Calculated properties

r2SCAN+SOC gives a V_Pt× center (next to 6 Al, 2 Mo, 2 Nb and 2 Pt) in Al₄Pt₂MoNb (space group Pmm2) (32-atom cell, chemical potentials of the pure elements) (remark: doubtful: it includes the strain energy of another functional's geometry) a formation energy E_f of 1.56 eV.

SevenNet-l3i5 (machine-learned potential) gives a neutral Cd vacancy (site 1 of 2) in Cd4Hg2SSe5 (space group R3) (24-atom cell, from the pure elements) a formation energy E_f of 2.64 eV.

hybrid DFT (HSE06) predicts that a Nᵢ× center in Rh₅NbSi (space group P4/mmm) (28-atom cell, chemical potentials of the pure elements) (remark: doubtful: it includes the strain energy of another functional's geometry) has a formation energy E_f of 0.32 eV.

DFT (r2SCAN) gives a neutral Mo-on-Ni antisite in MoNi3 (space group Pm-3n) (32-atom cell, Ni-rich) (remark: doubtful) a formation energy E_f of 1.50 eV.

BEEF-vdW predicts that a neutral Rh vacancy in La3Rh2 (space group R-3) (30-atom cell, Rh-rich) (remark: doubtful: it includes the strain energy of another functional's geometry) has a formation energy E_f of 1.91 eV.

DFT (LDA) gives a neutral Zr interstitial in ZrP (space group R3m) (28-atom cell, P-rich) (remark: doubtful: it includes the strain energy of another functional's geometry) a formation energy E_f of 5.79 eV.

DFT (LDA) predicts that a Snᵢ× center in SnZrScC (space group P6̄m2) (32-atom cell, chemical potentials of the pure elements) (remark: doubtful: it includes the strain energy of another functional's geometry) has a formation energy E_f of 2.71 eV.

DFT (r2SCAN) predicts that a V_P× center (site 4 of 5) in GaIn₅P₅As (space group Pmm2) (24-atom cell, chemical potentials of the pure elements) (remark: doubtful) has a formation energy E_f of 2.96 eV.

r2SCAN+SOC predicts that a V_Ga× center (5-fold site) in Ga₆RhSr (space group P4/mmm) (32-atom cell, chemical potentials of the pure elements) has a formation energy E_f of 1.31 eV.

DFT (r2SCAN) gives a V_O× center (next to 1 Ni and 2 Ti) in Ti₂NiO₅ (space group Cmcm) (48-atom cell, chemical potentials of the pure elements) a formation energy E_f of 5.15 eV.

SOGGA gives a Neᵢ× center in InZr₆Hf (space group P6̄m2) (24-atom cell, chemical potentials of the pure elements) (remark: doubtful: it includes the strain energy of another functional's geometry) a formation energy E_f of 4.00 eV.

DFT (PBEsol) gives a V_Nb× center (site 2 of 7) in W₃Nb₁₃ (space group Amm2) (supercell of 32 atoms, under niobium-rich conditions) a formation energy E_f of 3.16 eV.

DFT (PBEsol) predicts that a Mg_Sn× center in SnAu₄Mg₂ (space group C2/m) (42-atom cell, chemical potentials of the pure elements) has a formation energy E_f of -1.02 eV.

hybrid DFT (HSE06) predicts that a V_Ba× center in GaAgMg₂Ba (space group I4mm) (25-atom cell, chemical potentials of the pure elements) (remark: doubtful: it includes the strain energy of another functional's geometry) has a formation energy E_f of 2.74 eV.

DFT (PBEsol) predicts that a V_Ir× center in RhIr₂Cr (space group I4/mmm) (32-atom cell, chemical potentials of the pure elements) has a formation energy E_f of 2.79 eV.

DFT (LDA) predicts that a V_Ta× center (site 3 of 3) in WNbTa₆C₈ (space group Immm) (32-atom cell, chemical potentials of the pure elements) (remark: doubtful: it includes the strain energy of another functional's geometry) has a formation energy E_f of 4.85 eV.

HSE06+D3(BJ) gives a Se_S× center (site 2 of 2) in ordered MoS₀.₅Se₁.₂₅Te₀.₂₅ (space group Pm) (24-atom cell, chemical potentials of the pure elements) (remark: doubtful: it includes the strain energy of another functional's geometry) a formation energy E_f of 0.31 eV.

DFT (PBEsol) predicts that a V_Zn× center in ZnNiIrSr (space group R3m) (32-atom cell, chemical potentials of the pure elements) has a formation energy E_f of 1.48 eV.

r2SCAN+SOC predicts that a neutral vanadium antisite on the W site in WV₃Zr₂ (space group R3̄m) (24-atom cell, chemical potentials of the pure elements) has a formation energy E_f of 0.55 eV.

hybrid DFT (HSE06) predicts that a V_Pd× center (site 1 of 5) in AgPd₁₄Cr (space group P4/mmm) (32-atom cell, chemical potentials of the pure elements) (remark: doubtful: it includes the strain energy of another functional's geometry) has a formation energy E_f of 1.13 eV.

DFT (LDA) gives a V_Au× center (4-fold site) in Ga₄Au₆Sr (space group P6̄m2) (33-atom cell, chemical potentials of the pure elements) (remark: doubtful: it includes the strain energy of another functional's geometry) a formation energy E_f of 1.33 eV.

r2SCAN+SOC gives a V_Ba× center in Sn₂Al₂Ba (space group P4/nmm) (30-atom cell, chemical potentials of the pure elements) (remark: doubtful: it includes the strain energy of another functional's geometry) a formation energy E_f of 2.71 eV.

rev-vdW-DF2 gives a Hᵢ× center in InAuPd₂ (space group P4/mmm) (32-atom cell, chemical potentials of the pure elements) (remark: doubtful: it includes the strain energy of another functional's geometry) a formation energy E_f of 0.36 eV.

SevenNet-0 (machine-learned potential) gives a V_O× center in OsBaTeO₆ (space group P312) (27-atom cell, chemical potentials of the pure elements) a formation energy E_f of 2.55 eV.